Relaxed structures from a DFT study of Si on B's site at the B core of the 30° Shockley partial in BAs (F-43m)

They can include metastable forms and reference structures, such as a clean host or a free molecule. Learned potentials proposed many of the starting structures, and made any amorphous part.

The defect in the perfect supercell (As288B287Si, charge -1), relaxed in r2SCAN:
576
Lattice="17.5808 -16.5754 0 17.5808 16.5754 0 0 0 13.5337" pbc="T T T"
As 17.581 -14.503 -0.001
B 19.534 -13.815 0
As 13.673 -11.738 -0.001
As 19.531 -11.743 0.002
B 21.484 -11.055 0.003
B 15.627 -11.05 0
As 15.625 -8.978 0.001
As 21.479 -8.983 0.005
B 11.72 -8.288 -0.001
B 17.578 -8.289 0.002
B 23.431 -8.294 0.008
As 11.72 -6.216 0
As 17.575 -6.217 0.003
As 23.402 -6.218 0.02
B 13.673 -5.527 0.001
B 19.527 -5.526 0.004
B 25.344 -5.522 0.036
As 7.815 -3.454 0
As 13.673 -3.455 0.002
As 19.529 -3.454 0.003
As 25.381 -3.446 0.002
As 31.261 -3.449 0.003
B 9.768 -2.765 0.001
B 15.626 -2.766 0.002
B 21.482 -2.762 0.003
B 27.326 -2.722 0.029
As 3.908 -0.692 -0.001
As 9.768 -0.693 0.002
As 15.628 -0.694 0.002
As 21.484 -0.69 0.001
As 27.336 -0.657 0.012
B 5.861 -0.003 0.001
B 11.722 -0.004 0.002
B 17.58 -0.003 0.002
B 23.436 0.003 0
B 29.302 0.008 0
As 5.86 2.068 0.002
As 11.722 2.067 0.003
As 17.582 2.069 0.001
As 23.439 2.075 -0.001
B 7.814 2.756 0.003
B 13.677 2.754 0.002
B 19.534 2.761 0
As 7.811 4.826 0.005
As 13.68 4.824 0.003
As 19.536 4.833 -0.001
B 9.767 5.514 0.005
B 15.632 5.519 0.001
As 9.763 7.585 0.011
As 15.636 7.59 0.001
B 11.735 8.231 0.023
B 13.727 11.051 0.017
As 11.818 10.285 0.163
B 16.604 -13.813 1.691
As 16.602 -11.742 1.692
As 22.462 -11.744 1.695
B 18.555 -11.052 1.693
B 12.696 -11.049 1.691
As 12.696 -8.978 1.691
As 18.553 -8.98 1.695
As 24.412 -8.983 1.698
B 8.791 -8.287 1.69
B 14.649 -8.288 1.692
B 20.504 -8.29 1.697
As 8.791 -6.216 1.69
As 14.648 -6.217 1.693
As 20.495 -6.217 1.7
As 26.363 -6.223 1.702
B 10.744 -5.526 1.691
B 16.6 -5.527 1.694
B 22.441 -5.524 1.707
B 28.316 -5.524 1.739
As 4.886 -3.454 1.69
As 10.744 -3.455 1.692
As 16.602 -3.456 1.694
As 22.455 -3.452 1.696
As 28.326 -3.448 1.696
B 6.839 -2.764 1.691
B 12.697 -2.765 1.693
B 18.554 -2.764 1.694
B 24.409 -2.759 1.696
B 30.28 -2.759 1.692
As 0.98 -0.691 1.69
As 6.838 -0.693 1.692
As 12.698 -0.694 1.694
As 18.556 -0.692 1.693
As 24.411 -0.685 1.693
As 30.279 -0.687 1.69
B 2.933 -0.001 1.691
B 8.791 -0.004 1.694
B 14.651 -0.005 1.694
B 20.508 0 1.693
B 26.36 0.018 1.7
B 32.233 0.001 1.689
As 2.931 2.071 1.692
As 8.791 2.067 1.695
As 14.653 2.066 1.694
As 20.51 2.072 1.691
As 26.366 2.084 1.694
As 32.231 2.073 1.69
B 4.884 2.76 1.694
B 10.745 2.755 1.695
B 16.606 2.758 1.693
B 22.462 2.764 1.691
B 28.322 2.767 1.691
As 10.746 4.825 1.698
As 16.608 4.83 1.693
As 22.464 4.835 1.69
As 28.323 4.838 1.69
B 6.835 5.52 1.696
B 12.705 5.5 1.702
B 18.56 5.523 1.691
B 24.417 5.528 1.69
As 12.712 7.563 1.712
As 18.562 7.595 1.69
As 24.418 7.599 1.689
B 8.786 8.28 1.7
B 14.661 8.279 1.694
B 20.515 8.287 1.689
As 14.684 10.354 1.708
As 20.517 10.359 1.689
B 16.628 11.05 1.696
B 22.468 11.05 1.689
As 16.611 13.122 1.69
B 18.563 13.813 1.689
As 17.581 -14.504 3.382
B 19.534 -13.814 3.383
As 13.672 -11.74 3.382
As 19.533 -11.742 3.385
B 15.626 -11.051 3.383
B 21.486 -11.052 3.386
As 9.766 -8.977 3.382
As 15.624 -8.979 3.384
As 21.483 -8.98 3.387
B 11.719 -8.288 3.383
B 17.577 -8.289 3.386
B 23.436 -8.29 3.389
As 11.719 -6.216 3.383
As 17.573 -6.217 3.387
As 23.432 -6.218 3.389
B 7.816 -5.525 3.382
B 13.672 -5.527 3.384
B 19.524 -5.526 3.39
B 25.386 -5.525 3.389
As 7.815 -3.454 3.383
As 13.673 -3.455 3.385
As 19.529 -3.454 3.387
As 25.39 -3.452 3.384
As 31.259 -3.453 3.382
B 3.91 -2.763 3.382
B 9.768 -2.765 3.384
B 15.626 -2.766 3.385
B 21.482 -2.761 3.387
B 27.343 -2.759 3.384
As 3.909 -0.691 3.383
As 9.768 -0.694 3.385
As 15.628 -0.695 3.385
As 21.483 -0.689 3.385
As 27.344 -0.685 3.382
As 33.21 -0.69 3.38
B 0.002 -0.001 3.381
B 5.862 -0.002 3.384
B 11.722 -0.005 3.386
B 17.58 -0.003 3.385
B 23.436 0.002 3.384
B 29.299 0.002 3.381
As 5.861 2.07 3.385
As 11.723 2.066 3.387
As 17.582 2.069 3.384
As 23.438 2.075 3.383
As 29.3 2.075 3.381
B 7.814 2.759 3.386
B 13.678 2.751 3.388
B 19.534 2.761 3.383
B 25.39 2.77 3.384
B 31.254 2.763 3.381
As 7.813 4.83 3.387
As 13.681 4.819 3.391
As 19.536 4.833 3.382
As 25.392 4.84 3.382
B 9.768 5.519 3.388
B 15.632 5.517 3.385
B 21.488 5.525 3.381
B 27.346 5.527 3.381
As 9.767 7.59 3.389
As 15.636 7.59 3.386
As 21.491 7.597 3.381
B 11.722 8.278 3.389
B 17.588 8.285 3.383
B 23.443 8.289 3.381
As 11.725 10.354 3.407
As 17.596 10.357 3.385
As 23.445 10.36 3.381
B 13.681 11.05 3.385
B 19.545 11.05 3.382
As 19.539 13.122 3.381
B 15.631 13.813 3.38
B 16.604 -13.813 5.074
As 16.603 -11.741 5.075
As 22.464 -11.743 5.077
B 18.556 -11.052 5.076
B 12.696 -11.05 5.073
As 12.695 -8.978 5.074
As 18.554 -8.98 5.077
As 24.415 -8.981 5.079
B 8.79 -8.287 5.073
B 14.648 -8.289 5.075
B 20.507 -8.289 5.078
As 8.791 -6.215 5.074
As 14.647 -6.217 5.077
As 20.504 -6.217 5.078
As 26.367 -6.218 5.077
B 10.744 -5.526 5.075
B 16.598 -5.527 5.077
B 22.457 -5.525 5.078
B 28.32 -5.523 5.074
As 4.887 -3.454 5.073
As 10.744 -3.455 5.076
As 16.601 -3.455 5.077
As 22.459 -3.453 5.077
As 28.324 -3.45 5.072
B 6.839 -2.764 5.074
B 12.697 -2.766 5.077
B 18.553 -2.763 5.077
B 24.413 -2.761 5.075
B 30.278 -2.761 5.071
As 0.979 -0.691 5.073
As 6.839 -0.692 5.075
As 12.698 -0.695 5.077
As 18.555 -0.692 5.077
As 24.414 -0.688 5.074
As 30.278 -0.689 5.071
B 2.932 -0.001 5.074
B 8.792 -0.003 5.077
B 14.652 -0.008 5.077
B 20.507 0.001 5.076
B 26.367 0.004 5.072
B 32.232 0 5.072
As 2.931 2.071 5.075
As 8.792 2.068 5.077
As 14.655 2.061 5.077
As 20.509 2.072 5.075
As 26.368 2.077 5.072
As 32.231 2.072 5.072
B 4.884 2.761 5.076
B 10.745 2.757 5.078
B 16.606 2.757 5.077
B 22.462 2.765 5.074
B 28.322 2.765 5.072
As 10.746 4.828 5.078
As 16.61 4.828 5.076
As 22.464 4.836 5.073
As 28.323 4.837 5.073
B 6.836 5.522 5.078
B 12.701 5.515 5.077
B 18.561 5.522 5.074
B 24.416 5.53 5.072
As 12.703 7.587 5.077
As 18.565 7.594 5.073
As 24.418 7.6 5.073
B 8.788 8.285 5.078
B 14.656 8.283 5.074
B 20.516 8.287 5.072
As 14.661 10.357 5.072
As 20.521 10.359 5.072
B 16.614 11.049 5.071
B 22.471 11.05 5.073
As 16.609 13.121 5.071
B 18.562 13.812 5.072
As 11.727 10.355 6.741
As 17.581 -14.504 6.765
B 19.535 -13.814 6.766
As 13.672 -11.74 6.765
As 19.533 -11.742 6.768
B 15.626 -11.051 6.766
B 21.486 -11.052 6.769
As 9.766 -8.977 6.765
As 15.625 -8.979 6.767
As 21.484 -8.98 6.769
B 11.719 -8.287 6.766
B 17.577 -8.289 6.768
B 23.437 -8.289 6.769
As 11.719 -6.216 6.767
As 17.574 -6.217 6.768
As 23.433 -6.217 6.768
B 7.816 -5.525 6.766
B 13.672 -5.527 6.768
B 19.525 -5.526 6.766
B 25.388 -5.524 6.766
As 7.815 -3.454 6.767
As 13.673 -3.455 6.769
As 19.529 -3.454 6.768
As 25.391 -3.452 6.766
As 31.26 -3.452 6.76
B 3.911 -2.763 6.764
B 9.768 -2.765 6.768
B 15.626 -2.766 6.769
B 21.482 -2.761 6.766
B 27.343 -2.757 6.761
As 3.909 -0.691 6.765
As 9.768 -0.694 6.768
As 15.628 -0.695 6.769
As 21.484 -0.689 6.766
As 27.345 -0.684 6.762
As 33.21 -0.69 6.763
B 0.002 0 6.764
B 5.862 -0.002 6.767
B 11.722 -0.005 6.769
B 17.58 -0.003 6.769
B 23.436 0.003 6.764
B 29.3 0.003 6.762
As 5.861 2.07 6.768
As 11.723 2.066 6.769
As 17.582 2.069 6.768
As 23.438 2.075 6.764
As 29.3 2.075 6.763
B 7.815 2.759 6.769
B 13.678 2.751 6.767
B 19.534 2.761 6.767
B 25.39 2.771 6.761
B 31.254 2.764 6.764
As 7.814 4.831 6.769
As 13.682 4.819 6.764
As 19.537 4.833 6.766
As 25.392 4.84 6.763
B 9.768 5.519 6.769
B 15.633 5.518 6.766
B 21.489 5.525 6.765
B 27.346 5.528 6.764
As 9.768 7.591 6.767
As 15.637 7.59 6.763
As 21.491 7.597 6.765
B 11.723 8.279 6.764
B 17.589 8.285 6.763
B 23.443 8.289 6.765
As 17.597 10.357 6.758
As 23.445 10.36 6.765
B 19.546 11.05 6.761
B 13.682 11.051 6.759
As 19.54 13.122 6.763
B 15.632 13.813 6.762
B 22.442 -5.523 8.449
B 28.319 -5.521 8.409
As 28.328 -3.445 8.448
B 30.282 -2.758 8.45
B 26.361 0.02 8.444
As 12.713 7.564 8.44
As 14.687 10.356 8.436
B 16.629 11.05 8.446
B 16.605 -13.813 8.456
As 16.603 -11.741 8.458
As 22.463 -11.743 8.46
B 18.556 -11.052 8.459
B 12.696 -11.049 8.456
As 12.696 -8.978 8.458
As 18.553 -8.98 8.46
As 24.413 -8.982 8.46
B 8.791 -8.287 8.457
B 14.649 -8.288 8.459
B 20.505 -8.289 8.459
As 8.791 -6.216 8.458
As 14.648 -6.217 8.46
As 20.496 -6.217 8.456
As 26.365 -6.222 8.454
B 10.744 -5.526 8.459
B 16.601 -5.527 8.46
As 4.886 -3.454 8.457
As 10.744 -3.455 8.46
As 16.602 -3.455 8.461
As 22.456 -3.451 8.458
B 6.839 -2.764 8.458
B 12.697 -2.765 8.46
B 18.554 -2.764 8.46
B 24.41 -2.758 8.454
As 0.98 -0.69 8.455
As 6.838 -0.693 8.459
As 12.698 -0.694 8.461
As 18.556 -0.692 8.46
As 24.412 -0.684 8.455
As 30.279 -0.685 8.452
B 2.933 -0.001 8.457
B 8.792 -0.004 8.46
B 14.652 -0.005 8.461
B 20.509 0 8.459
B 32.234 0.002 8.454
As 2.931 2.071 8.458
As 8.791 2.067 8.46
As 14.653 2.066 8.46
As 20.51 2.072 8.458
As 26.366 2.086 8.45
As 32.232 2.074 8.455
B 4.884 2.76 8.459
B 10.745 2.756 8.461
B 16.606 2.758 8.46
B 22.463 2.764 8.457
B 28.323 2.768 8.453
As 10.746 4.826 8.459
As 16.608 4.83 8.459
As 22.464 4.836 8.457
As 28.323 4.838 8.455
B 6.836 5.521 8.461
B 12.706 5.501 8.453
B 18.56 5.523 8.458
B 24.417 5.528 8.456
As 18.563 7.595 8.456
As 24.418 7.599 8.456
B 8.787 8.282 8.457
B 14.662 8.28 8.454
B 20.515 8.287 8.456
As 20.517 10.359 8.455
B 22.468 11.05 8.456
As 16.612 13.123 8.452
B 18.564 13.813 8.455
As 11.823 10.289 9.984
As 17.582 -14.503 10.148
B 19.535 -13.814 10.15
As 13.673 -11.738 10.148
B 15.627 -11.05 10.149
As 9.767 -8.977 10.149
B 11.72 -8.288 10.149
As 23.403 -6.218 10.138
B 7.815 -5.526 10.149
B 25.346 -5.521 10.12
As 7.815 -3.454 10.15
As 25.382 -3.445 10.149
As 31.263 -3.447 10.138
B 3.909 -2.763 10.148
B 27.326 -2.72 10.114
As 3.908 -0.692 10.149
As 27.336 -0.655 10.131
As 33.213 -0.687 10.145
B 0.004 0 10.147
B 23.437 0.003 10.148
B 29.302 0.01 10.142
As 23.439 2.075 10.148
As 29.301 2.081 10.145
B 25.391 2.768 10.146
B 31.256 2.766 10.147
As 19.536 4.833 10.149
As 25.393 4.839 10.147
B 21.488 5.525 10.148
B 27.347 5.527 10.148
As 9.764 7.587 10.146
As 15.636 7.591 10.148
As 21.49 7.597 10.148
B 11.737 8.234 10.13
B 17.587 8.285 10.148
B 23.442 8.289 10.148
As 17.591 10.357 10.146
As 23.444 10.36 10.148
B 19.541 11.05 10.147
B 13.73 11.053 10.126
As 19.538 13.121 10.147
B 15.636 13.815 10.145
As 19.532 -11.743 10.151
B 21.485 -11.055 10.152
As 15.625 -8.978 10.151
As 21.479 -8.982 10.152
B 17.578 -8.288 10.152
B 23.432 -8.294 10.15
As 11.72 -6.216 10.15
As 17.576 -6.217 10.152
B 13.673 -5.527 10.151
B 19.527 -5.526 10.152
As 13.673 -3.455 10.152
As 19.53 -3.454 10.152
B 9.768 -2.765 10.151
B 15.627 -2.765 10.152
B 21.482 -2.761 10.151
As 9.768 -0.693 10.152
As 15.628 -0.694 10.152
As 21.484 -0.69 10.15
B 5.862 -0.003 10.15
B 11.722 -0.004 10.153
B 17.581 -0.002 10.152
As 5.86 2.068 10.151
As 11.722 2.067 10.153
As 17.582 2.069 10.151
B 7.814 2.757 10.152
B 13.677 2.755 10.153
B 19.534 2.761 10.15
As 7.811 4.827 10.152
As 13.68 4.825 10.151
B 9.768 5.516 10.153
B 15.632 5.519 10.15
B 16.608 -13.808 11.84
As 22.456 -11.753 11.845
As 16.605 -11.738 11.842
B 18.557 -11.05 11.843
B 12.696 -11.049 11.84
As 12.696 -8.978 11.841
As 18.554 -8.979 11.844
As 24.391 -9.009 11.846
B 8.791 -8.287 11.84
B 14.649 -8.288 11.842
B 20.507 -8.289 11.845
As 26.172 -6.285 11.847
As 8.791 -6.216 11.841
As 14.648 -6.217 11.843
As 20.5 -6.217 11.845
B 10.744 -5.526 11.842
B 16.601 -5.527 11.844
B 22.45 -5.524 11.845
Si 28.321 -5.528 11.839
As 4.886 -3.454 11.84
As 10.744 -3.455 11.843
As 16.602 -3.455 11.844
As 22.455 -3.452 11.844
As 28.322 -3.248 11.837
B 6.839 -2.764 11.841
B 12.697 -2.765 11.844
B 18.555 -2.764 11.844
B 24.408 -2.757 11.842
B 30.315 -2.723 11.837
As 0.978 -0.692 11.839
As 6.838 -0.693 11.842
As 12.698 -0.694 11.844
As 18.556 -0.692 11.844
As 24.412 -0.685 11.841
As 30.296 -0.658 11.837
B 2.931 -0.003 11.841
B 8.792 -0.003 11.843
B 14.652 -0.005 11.844
B 20.509 0 11.843
B 26.363 0.01 11.839
B 32.246 0.016 11.838
As 2.928 2.067 11.842
As 8.791 2.068 11.844
As 14.653 2.066 11.844
As 20.51 2.072 11.842
As 26.367 2.081 11.839
As 32.237 2.083 11.839
B 4.88 2.754 11.843
B 10.745 2.757 11.845
B 16.606 2.758 11.843
B 22.463 2.764 11.841
B 28.323 2.766 11.839
As 10.746 4.829 11.845
As 16.608 4.83 11.842
As 22.464 4.836 11.84
As 28.323 4.838 11.839
B 6.826 5.503 11.846
B 12.701 5.513 11.844
B 18.56 5.523 11.841
B 24.417 5.527 11.84
As 12.71 7.584 11.843
As 18.562 7.595 11.84
As 24.418 7.599 11.84
B 8.763 8.235 11.846
B 14.661 8.28 11.841
B 20.514 8.287 11.839
As 14.666 10.351 11.839
As 20.516 10.359 11.839
B 16.615 11.049 11.838
B 22.468 11.05 11.84
As 16.608 13.121 11.838
B 18.562 13.812 11.839
As 9.767 -8.977 13.532
B 7.815 -5.526 13.532
B 3.909 -2.764 13.532
As 33.212 -0.688 13.531
B 0.003 0 13.532
As 29.301 2.08 13.532
B 25.391 2.768 13.532
B 31.256 2.766 13.532
As 25.393 4.839 13.531
B 21.488 5.525 13.532
B 27.347 5.527 13.532
As 21.49 7.597 13.531
B 17.587 8.285 13.532
B 23.442 8.289 13.531
As 17.591 10.357 13.532
As 23.444 10.36 13.532
B 19.541 11.05 13.53
As 19.538 13.121 13.531
B 15.634 13.814 13.531
